Simulation summary

Formula & Space group & Functional & Elastic stiffness constant C$_{44}$ [GPa] & Hill-averaged Poisson ratio & Polycrystalline longitudinal sound velocity [km/s] & Polycrystalline transverse sound velocity [km/s] & Debye temperature derived from elastic moduli [K] \\
\hline
rhombohedral Mn$_{2}$V$_{3}$AlS$_{8}$ & R$\bar{3}$m, #166 & PET-OMat-S (machine-learned potential) & 25.36 & 0.392 & 5.384 & 2.273 & 288.8 \\
rhombohedral Hf$_{3}$V$_{2}$C$_{2}$N$_{3}$ & R3m, #160 & MACE-MPA-0 (machine-learned potential) & 144.9 & 0.263 & 6.542 & 3.710 & 555.7 \\
Ca2Ir4LiSi3 & P-4m2 & SevenNet-l3i5 (machine-learned potential) & 41.73 & 0.368 & 4.785 & 2.189 & 285.7 \\
Hg2Zn2S3Se & R3m & PET-MAD-S 1.6+D3(BJ) (machine-learned potential) & 16.98 & 0.359 & 3.735 & 1.749 & 205.7 \\
tetragonal Sr$_{2}$ZnAg$_{4}$Ga$_{3}$ & P$\bar{4}$m2, #115 & PET-OMAD-S (machine-learned potential) & 23.97 & 0.361 & 3.523 & 1.642 & 199.3 \\
trigonal CaScMn$_{2}$Ge$_{2}$ & P$\bar{3}$m1, #164 & MACE-MPA-0 (machine-learned potential) & 33.14 & 0.200 & 4.774 & 2.923 & 355.5 \\
tetragonal Sr$_{2}$CaSnO & P4/mmm, #123 & DFT (PBEsol) & 49.12 & 0.189 & 4.780 & 2.959 & 332.2 \\
tetragonal BaYPb & I4/mmm, #139 & PET-MAD-S 1.6 (machine-learned potential) & 18.57 & 0.241 & 3.067 & 1.791 & 176.3 \\